O-deficient site (V_O) with added F close to the a-ZrO2/a-SiO2 interface, 0.3 Å into the amorphous ZrO2 from interface 1
functional: r²SCAN
remark: one site in one model; not checked against measurements
binding energy of F relative to interstitial F at 4.9 Å into the amorphous SiO2, positive for bound, E_F at the a-ZrO2 CBM: 0.62 eV